cubic Tl₃TaSe₄ in I4̄3m
functional: r²SCAN+rVV10
Ta–Se nearest-neighbor distance: 2.40 Å
Tl–Se nearest-neighbor distance: 3.22 Å

P2TeO7 in P-1
functional: r²SCAN+rVV10
P–O nearest-neighbor distance: 1.50 Å
Te–O nearest-neighbor distance: 1.97 Å

orthorhombic Sc₄AsTe₃ in Cmmm
functional: DFT (r2SCAN)
Sc–As nearest-neighbor distance: 2.66 Å
Sc–Te nearest-neighbor distance: 2.90 Å

ZrPd3Si3 in Cmcm
functional: DFT (r2SCAN)
distance between nearest silicon atoms: 2.34 Å
Pd–Si nearest-neighbor distance: 2.40 Å
Zr–Si nearest-neighbor distance: 2.79 Å

trigonal Sc₂Pd₃Cu in P3̄m1
functional: DFT (r2SCAN)
Sc–Pd nearest-neighbor distance: 2.65 Å
Pd–Cu nearest-neighbor distance: 2.66 Å

orthorhombic HgCd₂S₃ in Cmc2₁
functional: r²SCAN+rVV10
Cd–S nearest-neighbor distance: 2.53 Å
Hg–S nearest-neighbor distance: 2.55 Å

PrZn3P3 in P63/mmc
functional: DFT (r2SCAN)
Zn–P nearest-neighbor distance: 2.33 Å
Pr–P nearest-neighbor distance: 2.94 Å

tetragonal Ga₂HfF₆ in P4₂/mnm
functional: r²SCAN+rVV10
Hf–F nearest-neighbor distance: 1.99 Å
Ga–F nearest-neighbor distance: 2.24 Å